Computed values

| Compound | Space group | Functional | Result | lab value |
|---|---|---|---|---|
| NbRh4Ga3 | No. 47 | r²SCAN | density 10.41 g/cm³; energy above competing phases 106 meV/atom; cohesive energy 5.19 eV/atom; states at Fermi level 0.80 per eV per atom | - |
| V2O3(SO4)2 | No. 155 | r²SCAN+rVV10 | density 3.29 g/cm³; cohesive energy 4.99 eV/atom | - |
| VReN3 | Cmcm | r²SCAN | density 9.65 g/cm³; energy above competing phases 128 meV/atom; cohesive energy 5.76 eV/atom; states at Fermi level 0.42 per eV per atom | - |
| AgSc15O16(SeO3)8 | No. 1 | r²SCAN | density 3.95 g/cm³; energy above competing phases 17 meV/atom; cohesive energy 5.67 eV/atom | - |
| Sc2Te3 (scandium sesquitelluride) | No. 166 | r²SCAN+rVV10 | density 5.24 g/cm³; cohesive energy 4.57 eV/atom | Sc2Te3 (hexagonal): density = 5.29 g/cm³ (298 K); Sc2Te3 (phase not stated): cohesive energy = 4.38 eV per atom (heats of formation) |
| ZnIn(PO4)(SO4) | I-4m2 | r²SCAN | density 4.80 g/cm³; energy above competing phases 94 meV/atom; cohesive energy 4.56 eV/atom | - |
| Ca15Ge17O48 | No. 1 | r²SCAN | density 4.45 g/cm³; cohesive energy 5.38 eV/atom | - |
| LiNi6Ga5O16 | No. 5 | r²SCAN | density 5.81 g/cm³; energy above competing phases 24 meV/atom; cohesive energy 4.80 eV/atom | - |
| Ba6Sr4V6O25 | No. 143 | r²SCAN | density 4.44 g/cm³; energy above competing phases 27 meV/atom; cohesive energy 5.99 eV/atom | - |
| ThAl4C4 | P4/n | r²SCAN | density 5.71 g/cm³; cohesive energy 5.98 eV/atom | - |
| TiNbTc | No. 156 | r²SCAN | density 8.22 g/cm³; energy above competing phases 85 meV/atom; cohesive energy 6.08 eV/atom; states at Fermi level 0.99 per eV per atom | - |
| Be2Al3PN6 | No. 157 | r²SCAN | density 3.20 g/cm³; energy above competing phases 72 meV/atom; cohesive energy 5.54 eV/atom | - |
| Cu3WO6 | No. 205 | r²SCAN | density 6.69 g/cm³; energy above competing phases 32 meV/atom; cohesive energy 5.03 eV/atom | density = 6620 kg/m³ |
| Ti3Ru2Pb2 | I4/mmm | r²SCAN | density 9.46 g/cm³; energy above competing phases 147 meV/atom; cohesive energy 4.98 eV/atom; states at Fermi level 0.50 per eV per atom | - |
| Cu7Sn6Bi2 | No. 164 | r²SCAN | density 8.68 g/cm³; cohesive energy 3.38 eV/atom; states at Fermi level 0.35 per eV per atom | - |
| Na8SiO6 | No. 185 | r²SCAN | density 2.49 g/cm³; energy above competing phases 38 meV/atom; cohesive energy 3.89 eV/atom | - |